Si-O bond breaking by H2O in the water-solvated SiH₂(GeH₃)-OH cluster model of SiGe, 3 further explicit waters, in pure water, associative path
functional: r2SCAN-D4/SMD//B3LYP-D4
remark: this method missed its lab check
ΔG‡(25 °C, largest rise from reactants or any earlier minimum): 77.8 kJ mol⁻¹
log10 of the reaction rate per bond in 1/s from the Eyring equation for pure water at 25 °C: -0.8

Al–Sb bond scission in AlCl₂(H₂O)-SbH₂, a molecular model of AlSb, via acidic hydrolysis with H₃O⁺ in water, 3 further explicit waters, etchant at 1 mol/L, an alternative to the lowest path found, hydrolysis
functional: ωB97M-V/SMD//B3LYP-D4
remark: this method missed its lab check; the metal has fewer neighbors than in many solids, so may react far more easily than its film; the metal may hold too few waters; ωB97M-V's barriers on metals are below measured ones
ΔG‡(25 °C, largest rise from reactants or any earlier minimum): 43.3 kJ mol⁻¹

aqueous oxidation of the Si-P bond of SiH2(OH)-PH2 (a cluster model of phosphorus-doped silicon) by H2O2 with F⁻, 3 further explicit waters, etchant at 1 mol/L, its parts already together, multistep oxidation
functional: ωB97M-V/C-PCM//B3LYP-D4
remark: this method missed its lab check
ΔG‡(25 °C, largest rise from reactants or any earlier minimum): 75.3 kJ mol⁻¹
log10 of the Eyring rate constant per bond (s⁻¹) at 25 °C and 1 M preassociated etchant: -0.4

Si–Ge bond cleavage in Si(GeH₃)(SiH₃)(OH)-GeH₃ (a cluster model of SiGe) by HF₂⁻ in aqueous solution, 3 further explicit waters, etchant at 1 mol/L, associative path
functional: r2SCAN-D4/SMD//B3LYP-D4
remark: this method missed its lab check; ωB97M-V's barriers for Ge and SiGe are far above those from measured etch rates
ΔG‡(25 °C, largest rise from reactants or any earlier minimum): 55.9 kJ mol⁻¹
log10 k (Eyring, per bond, k in s⁻¹, 25 °C, 1 M etchant): 3.0